Task: estimate the SevenNet-l3i5+D3(BJ) (machine-learned potential) result for InGa3Se4 (space group P3m1).
Answer: bulk modulus B_0 31 GPa

Q: What does PET-OMAD-S (machine-learned potential) give for triclinic Pb4AsTe2Br (space group P1) (P1 ordering)?
A: The bulk modulus B_0 is 37 GPa.

Task: estimate the PET-OMat-S (machine-learned potential) result for rhombohedral Al2B3As5 (space group R3m).
Answer: bulk modulus B_0 91 GPa

Q: What does GGA-PBE give for rhombohedral PbHgTe2 (space group R-3m)?
A: The bulk modulus B_0 is 40 GPa.